Computed values

Compound & Space group & Theory & Result \\
\hline
Ba2ZnSbO6 & Fm-3m & r2SCAN & Sb–O nearest-neighbor distance 1.99 angstrom; Zn–O nearest-neighbor distance 2.11 angstrom; Ba–O nearest-neighbor distance 2.90 angstrom \\
monoclinic BaZr$_3$Se$_6$ (barium zirconium selenide) & P2$_1$/m, no. 11 & r2SCAN+rVV10 & Zr–Se nearest-neighbor distance 2.63 angstrom; Ba–Se nearest-neighbor distance 3.25 angstrom \\
monoclinic AgInGa$_4$Te$_8$ (silver indium gallium telluride) & C2, no. 5 & r2SCAN+rVV10 & Ga–Te nearest-neighbor distance 2.58 angstrom; Ag–Te nearest-neighbor distance 2.75 angstrom; In–Te nearest-neighbor distance 2.81 angstrom \\
tetragonal Ca$_2$Ir$_3$ZnGa$_4$ intermetallic & P$\bar{4}$m2, no. 115 & r2SCAN & Ir–Ga nearest-neighbor distance 2.48 angstrom; Zn–Ga nearest-neighbor distance 2.52 angstrom; Ca–Ir nearest-neighbor distance 3.13 angstrom \\
monoclinic K(HF)(H$_2$PO$_4$) & P2$_1$/c, no. 14 & r2SCAN & H–O nearest-neighbor distance 1.00 angstrom; H–F nearest-neighbor distance 1.03 angstrom; P–O nearest-neighbor distance 1.51 angstrom; K–F nearest-neighbor distance 2.64 angstrom \\
hexagonal CaNi$_2$Zn$_9$ intermetallic & P6/mmm, no. 191 & r2SCAN & Ni–Zn nearest-neighbor distance 2.39 angstrom; shortest Ca–Ca bond length 3.04 angstrom \\
HfZrPt & P4/mmm & r2SCAN & Hf–Pt nearest-neighbor distance 2.87 angstrom; Zr–Pt nearest-neighbor distance 2.89 angstrom \\
monoclinic Pb$_2$(IO$_3$)(PO$_4$) & P2$_1$/c, no. 14 & r2SCAN & P–O nearest-neighbor distance 1.54 angstrom; I–O nearest-neighbor distance 1.82 angstrom; Pb–O nearest-neighbor distance 2.47 angstrom \\
tetragonal MgNiP (magnesium nickel phosphide) & P4/nmm, no. 129 & r2SCAN & Ni–P nearest-neighbor distance 2.31 angstrom; Mg–P nearest-neighbor distance 2.61 angstrom \\
tetragonal Ca$_2$MgSi$_2$ (calcium magnesium silicide) & P4/mbm, no. 127 & r2SCAN & shortest Si–Si bond length 2.38 angstrom; Mg–Si nearest-neighbor distance 2.90 angstrom; Ca–Si nearest-neighbor distance 3.10 angstrom \\
hexagonal Nb$_2$TeSe$_3$ & P$\bar{6}$m2, no. 187 & r2SCAN+rVV10 & Nb–Se nearest-neighbor distance 2.62 angstrom; Nb–Te nearest-neighbor distance 2.78 angstrom \\
hexagonal Lu$_2$Ni$_{17}$ intermetallic & P6$_3$/mmc, no. 194 & r2SCAN & shortest Ni–Ni bond length 2.32 angstrom; Lu–Ni nearest-neighbor distance 2.78 angstrom \\